crystal  symmetry  functional  result
CH<sub>6</sub>BF<sub>4</sub>N<sub>3</sub>  R3m, No. 160  HISS  conduction-band effective mass 2.01 m_e
HfCa<sub>3</sub>GeO<sub>7</sub>  I4mm, No. 107  r²SCAN  atomic volume 13 Å3/atom
Rb<sub>2</sub>KCs<sub>3</sub>O<sub>6</sub>  Imm2, No. 44  HSE  unit-cell parameter a 6.300 Å; b 12.72 Å; c-axis lattice parameter 7.311 Å; mass density 3.995 g cm⁻³; mean distance to the closest neighbouring atom 2.170 Å; shortest center-to-vertex distance in the Rb coordination polyhedron 2.817 Å
CuPt<sub>4</sub>Fe<sub>3</sub>  P4/mmm, No. 123  GGA-PBEsol  compression modulus 229 GPa